Computed values

formula, case, theory, remark, core-level C 1s binding-energy shift (relative to C bonded to 3 H and Ga in gaseous GaMe3) [eV], initial-state part of the C 1s shift (relative to C bonded to 3 H and Ga in gaseous GaMe3) [eV], final-state (screening) part of the C 1s shift (relative to C bonded to 3 H and Ga in gaseous GaMe3) [eV]
"hydroxylated α-cristobalite SiO2(101) (single silanols, 4.9 OH/nm²)", "C atom (in CH4GaO; bonded to 3 H and Ga) of the adsorbed product of the step O-GaMe2* + H2O → O-GaMe(OH)* + CH4 (earlier: GaMe3 binds at O-H and loses Me as CH4), θ = 0.61 nm⁻²", r2SCAN ΔSCF on r2SCAN+rVV10 geometries, not checked against measurements; the product may have lower forms, 0.43, 0.98, -0.55